Computed values

With r2SCAN+rVV10, we obtain for the reaction Al-N-H* + TiCl4 → Al-N-TiCl3* + HCl (next cycle's ligand exchange; following N-H* + AlMe3 → N-AlMe2* + CH4 and then N-AlMe2* + NH3 → N-AlMe(NH2)* + CH4 and then N-AlMe(NH2)* + NH3 → N-Al(NH2)2* + CH4; the grafted Al is bonded to one N and two NH2 of the surface) on β-Si3N4(0001) surface with 6.0 NH2/nm² and 6.0 NH/nm² (simulation cell of area 1.50 nm²) (remark: this method missed its lab check on barriers) a ΔE‡ relative to the adsorbed reactants of 1.14 eV, a TS energy relative to isolated reactants of -0.98 eV, a reverse activation barrier Ea,r with respect to the adsorbed products of 0.24 eV and an overall energy barrier including desorption (largest rise from any state to a subsequent one) of 1.27 eV.
Calculations on the etch step *RuCl + *Cl → RuCl2(g) (the Ru is an adatom, and takes Cl from the terrace) on RuAl(110) with 4.0 Cl per nm² on its terrace (1.00 nm² cell) with RPBE//r2SCAN+rVV10 (remark: not checked against measurements; its electronic state is in doubt; r2SCAN+rVV10's magnetism here may be an artefact) yield an energy barrier of 0.66 eV.